Computed values

r²SCAN predicts that the (001) face of MnSnSb (manganese tin antimonide) in Fmmm (outermost layer Sb, subsurface 2 Mn) has a work function of 4.64 eV.
r²SCAN predicts that the (001) surface of WMo5Al2 in P-4m2 (ending in half a plane of Mo over Mo2Al) has a work function of 4.24 eV.